Computed values

Al$_2$GaNP$_2$ in P3m1 was studied in r²SCAN, where its mean electron effective mass equals 0.22 m_e. Within PBEsol, CNNaO in R3m (+1.5% biaxial (0001) strain at constant perpendicular cell length) is found to have a mean electron effective mass of 0.65 m_e.